1. MgZnSe2 [No. 156], +1% uniaxial strain parallel to [1-100]: PBE strain averaged over the two transverse directions -0.311 %
2. Ta4GeC3 [No. 215]: PBE enthalpy of formation 0.11 eV/atom
3. Pb3Pt2S4Se [No. 8]: r²SCAN density of states within about 0.2 eV of the Fermi energy 0.392 states/eV per atom
4. stannite-type copper manganese tin selenide: PBEsol lattice parameter a 5.698 Å, unit cell dimension c 11.29 Å, ρ 5.587 g/cm3, nearest-neighbor distance averaged over all atoms 2.426 Å, shortest center-to-vertex distance in the Sn coordination polyhedron 2.607 Å, distance from tin to the furthest atom in its first coordination sphere 2.607 Å; vs expt.: a = 5.762 Å (tetragonal), density 5.43 g/cm³ (tetragonal, X-ray density)